DFT results

RPBE//rev-vdW-DF2 predicts that breakdown of SiH(CH₃)₃* into SiH(CH₃)₂* and CH₃* on an Ru(0001) surface carrying a preadsorbed Si layer of 11.8 atoms per nm² (1.02 nm² cell) (remark: the barrier may be too high, as the path starts above the reactants' lowest state; counts from the reactant's rearranged layer; the top may be too high, as its layer is in a higher form than the reactant's) has a transition-state level on the energy profile, with the gas-phase reactant as zero of 1.86 eV.
transition-state theory on rev-vdW-DF2//r²SCAN+rVV10 (no better than guessing on published processes) gives the initial uptake of MoOCl4 after the inhibitor acetylacetone (enol) (100 Pa; a layer with a one-molecule gap in each cell wherever it stays) on clean Mo(110) vs. amorphous SiO₂ with 4.1 OH/nm² (precursor at 10 Pa) (remark: this method missed its lab check on sticking probabilities; first steps on ideal surfaces, not a film's selectivity; one patch of a glass that a learned potential made; the slab has a lower form; this approach missed its lab check on selectivity; uptake on Mo(110) may be too high) a decadic logarithm of the uptake rate ratio r(Mo(110))/r(SiO₂) at 250 °C of 2.3, a decadic logarithm of the uptake rate ratio r(Mo(110))/r(SiO₂) at 400 °C of 2.9 and a decadic logarithm of the uptake rate ratio r(Mo(110))/r(SiO₂) at 550 °C of 3.2.
binary-encounter-Bethe (BEB) theory on Hartree-Fock orbitals with an ωB97M-V threshold gives gaseous SnMeEt (name: ethyl(methyl)tin) (remark: not checked against measurements) an ionization rate constant Kiz for Maxwellian electrons at Te = 2 eV of 9.1e-16 m³/s, an ionization rate constant Kiz for Maxwellian electrons at Te = 3 eV of 5.2e-15 m³/s, an ionization rate constant Kiz for Maxwellian electrons at Te = 5 eV of 2.6e-14 m³/s and an ionization rate constant Kiz for Maxwellian electrons at Te = 10 eV of 1.1e-13 m³/s.
HSE06 predicts that Zn-Zr co-doped wurtzite Al₀.₇₅Sc₀.₂₅N with 2.08% Zn and 2.08% Zr on the cation sites (stress-free, one quasi-random Al34Sc12ZrZnN48 cell) (remark: the same calculation in r2SCAN+rVV10 missed its lab check) has a kt^2 of 16.1 %.
r2SCAN gives a Ga atom (bonded to 4 O; 3.54 Å from the defect) at an O vacancy holding one H (charge -1; as H on metal; the missing O was bonded to 1 In, 1 Ga and 2 Zn; nearest metals Zn at 1.9 Å, Ga at 1.9 Å, In at 2.3 Å, Zn at 2.4 Å and Ga at 3.5 Å) in amorphous InGaZnO4 of low density (5.53 g/cm³) (remark: such values missed their lab check; a learned potential made the glass; it may ionize in a larger cell; metals trap two of the electrons, and in HSE06 such forms are almost never as stable as charge +1) a C_Q(⁷¹Ga) of -18.9 MHz and an electric-field-gradient (EFG) asymmetry η of 0.26.
HSE06 (partly with r²SCAN force constants) + T-matrix and Boltzmann transport gives Na incorporated on the Mg sublattice (Na_Mg) in periclase (MgO) (charge -1, no free-carrier scattering, 1e20 defects/cm³) (remark: the same calculation in r2SCAN missed its lab check on dopants that give free carriers) an avg. phonon-defect scattering rate (ΔM only, f = 2 THz) of 0.00027 ns⁻¹, an avg. phonon-defect scattering rate (ΔM only, f = 3 THz) of 0.0015 ns⁻¹, an avg. phonon-defect scattering rate (ΔM only, f = 4 THz) of 0.0051 ns⁻¹, an avg. phonon-defect scattering rate (ΔM only, f = 6 THz) of 0.037 ns⁻¹, an avg. phonon-defect scattering rate (ΔM only, f = 8 THz) of 0.36 ns⁻¹ and an avg. phonon-defect scattering rate (ΔM only, f = 12 THz) of 0.38 ns⁻¹.
B3LYP-D4/C-PCM gives the wet chemical oxidation of the Si-Ge bond in SiGe (cluster model SiF₃-GeH₃) by HO₂⁻ in water (3 further explicit waters, etchant at 1 mol/L, multistep oxidation) (remark: this method missed its lab check; ωB97M-V's barriers for Ge and SiGe are far above those from measured etch rates) a ΔG(lower → upper point) at T = 25 °C using the barrier-determining pair from ωB97M-V of 23.8 kJ mol⁻¹.
r²SCAN+rVV10 predicts that the removal of one surface atom as H2O(g) on hydroxylated α-cristobalite SiO₂(101) with 4.9 single silanols per nm², after adsorption of 1.2 HCl per nm² (1.63 nm² cell) (remark: not checked against measurements; an upper bound) has an energy of removal at the most favourable site found, using surface ligands where any are needed of 0.86 eV.